RaPd2P4 (I4/mmm), (211) surface by DFT (r2SCAN) (remark: on (211), with the saddle 0.17 eV below the gas) => r2SCAN activation energy for H2S dissociation from the gas phase 0.00 eV
AuPd4B(10-1) surface (C2/m, #12) by DFT (r2SCAN) (remark: on (10−1), with the saddle 0.64 eV below the gas) => r2SCAN activation energy for H2S dissociation from the gas phase 0.00 eV
Pd4Ba3P4(112) surface (Pmmm, #47) by DFT (r2SCAN) (remark: on (112), with the saddle 0.72 eV below the gas) => r2SCAN activation energy for H2S dissociation from the gas phase 0.00 eV
TmNiGa4 (Cmcm), (112) surface by DFT (r2SCAN) (remark: on (112), with the saddle 0.54 eV below the gas) => r2SCAN activation energy for H2S dissociation from the gas phase 0.00 eV
Pt3Ir3Zr10(0001) surface (P-62m, #189) by DFT (r2SCAN) (remark: on the ZrPt side of (0001), with the saddle 0.73 eV below the gas) => r2SCAN activation energy for H2S dissociation from the gas phase 0.00 eV
HoPd2In7 (I4/mmm), (116) surface by DFT (r2SCAN) (remark: on (116), with the saddle 0.24 eV below the gas) => r2SCAN activation energy for H2S dissociation from the gas phase 0.00 eV
Hg5PdCa(100) surface (P4/mmm, #123) by DFT (r2SCAN) (remark: on (100), with the saddle 0.30 eV below the gas) => r2SCAN activation energy for H2S dissociation from the gas phase 0.00 eV
PtCo4(121) surface (I4/m, #87) by DFT (r2SCAN) (remark: on (121), with the saddle 0.33 eV below the gas) => r2SCAN activation energy for H2S dissociation from the gas phase 0.00 eV
In3PdSr2(20-1) surface (Cm, #8) by the study of a molecule's splitting in DFT (r²SCAN, on a path from the gas that only a learned potential relaxed) (remark: on the first side of (20−1)) => r2SCAN activation energy for H2S dissociation from the gas phase 0.00 eV
BaPd4P2 (P42/mnm), (101) surface by DFT (r2SCAN) (remark: on (101), with the saddle 0.72 eV below the gas) => r2SCAN activation energy for H2S dissociation from the gas phase 0.00 eV
NiW2P3(100) surface (C2/m, #12) by the study of a molecule's splitting in DFT (r²SCAN, on a path from the gas that only a learned potential relaxed) (remark: on the Ni4P side of (100)) => r2SCAN activation energy for H2S dissociation from the gas phase 0.00 eV
Pd8Pu(301) surface (I4/mmm, #139) by DFT (r2SCAN) (remark: on (301), with the saddle 0.70 eV below the gas) => r2SCAN activation energy for H2S dissociation from the gas phase 0.00 eV
NiAs-type PtSb(10-10) surface (P63/mmc, #194) by DFT (r2SCAN) (remark: on (10−10), next to Pt) => r2SCAN activation energy for H2S dissociation from the gas phase 0.37 eV, r2SCAN activation energy for dissociation of adsorbed H2S 0.51 eV, r2SCAN saddle-point energy for H2S dissociation 0.367 eV
UNiZn (P-62m), (11-21) surface by the study of a molecule's splitting in DFT (r²SCAN, on a path from the gas that only a learned potential relaxed) (remark: on the NiZn side of (11−21)) => r2SCAN activation energy for H2S dissociation from the gas phase 0.00 eV
Pd7La3Ge4(123) surface (Immm, #71) by DFT (r2SCAN) (remark: on (123), with the saddle 0.69 eV below the gas) => r2SCAN activation energy for H2S dissociation from the gas phase 0.00 eV
Ni8GeSi7(1-11) surface (P-1, #2) by DFT (r2SCAN) (remark: on (1−11), with the saddle 0.28 eV below the gas) => r2SCAN activation energy for H2S dissociation from the gas phase 0.00 eV
BiPdCe(100) surface (F-43m, #216) by DFT (r2SCAN) (remark: on (100), with the saddle 0.47 eV below the gas) => r2SCAN activation energy for H2S dissociation from the gas phase 0.00 eV
DyPd2Ga (Pnma), (101) surface by DFT (r2SCAN) (remark: on (101), with the saddle 0.84 eV below the gas) => r2SCAN activation energy for H2S dissociation from the gas phase 0.00 eV
Ga7PdLa2(112) surface (P4mm, #99) by DFT (r2SCAN) (remark: on the PdGa side of (112), with the saddle 0.56 eV below the gas) => r2SCAN activation energy for H2S dissociation from the gas phase 0.00 eV
In2CdPd2(0001) surface (P-3m1, #164) by DFT (r2SCAN) (remark: on (0001), with the saddle 0.04 eV below the gas) => r2SCAN activation energy for H2S dissociation from the gas phase 0.00 eV
Ni3ZrSi2(11-3) surface (C2/m, #12) by DFT (r2SCAN) (remark: on (11−3), with the saddle 0.83 eV below the gas) => r2SCAN activation energy for H2S dissociation from the gas phase 0.00 eV
CrB-type NiB(111) surface by DFT (r2SCAN) (remark: on (111), with the saddle 0.02 eV below the gas) => r2SCAN activation energy for H2S dissociation from the gas phase 0.00 eV
ZnNi5Fe4(110) surface (Pmmm, #47) by the study of a molecule's splitting in DFT (r²SCAN, on a path from the gas that only a learned potential relaxed) (remark: on (110)) => r2SCAN activation energy for H2S dissociation from the gas phase 0.00 eV
Tb5Pd2Sb (I4/mcm), (001) surface by DFT (r2SCAN) (remark: on the Sb side of (001), with the saddle 0.76 eV below the gas) => r2SCAN activation energy for H2S dissociation from the gas phase 0.00 eV